Simulation summary

With r²SCAN, we obtain for Li2CdTi3O8 in No. 166 a volumetric mass density of 4.02 g/cm^3 and a cohesive energy per atom of 5.71 eV per atom. Experimentally, Li2CdTi3O8 (ordered spinel, P4332) has a density of 4.25 g/cm³ (X-ray density).

Calculations on SrLa3Al7Si in No. 160 with r²SCAN yield a volumetric mass density of 4.50 g/cm^3, a cohesive energy per atom of 4.08 eV per atom and a N(EF) of 0.64 per eV per atom.

Calculations on BAs2O4F in No. 1 with PBE yield a volumetric mass density of 2.73 g/cm^3 and a cohesive energy per atom of 4.93 eV per atom.

With r²SCAN+rVV10, we obtain for MnNi2P2 in No. 11 a volumetric mass density of 5.68 g/cm^3, a cohesive energy per atom of 4.54 eV per atom and a N(EF) of 0.518 per eV per atom.

Calculations on LiAuSb in F-43m with r²SCAN yield a volumetric mass density of 8.54 g/cm^3, an energy relative to the most stable decomposition products of -90 meV per atom, a cohesive energy per atom of 3.02 eV per atom and a N(EF) of 0.37 per eV per atom.

Calculations on NaZnAl in No. 74 with r²SCAN yield a volumetric mass density of 3.34 g/cm^3, a cohesive energy per atom of 2.07 eV per atom and a N(EF) of 0.27 per eV per atom.

Calculations on CoPt3Sn2Se12 in No. 10 with r²SCAN+rVV10 yield a volumetric mass density of 7.64 g/cm^3, an energy relative to the most stable decomposition products of 29 meV per atom, a cohesive energy per atom of 3.90 eV per atom and a N(EF) of 0.22 per eV per atom.

With r²SCAN, we obtain for BaSrNiMoO6 in No. 216 a volumetric mass density of 6.27 g/cm^3, an energy relative to the most stable decomposition products of 7 meV per atom and a cohesive energy per atom of 5.63 eV per atom.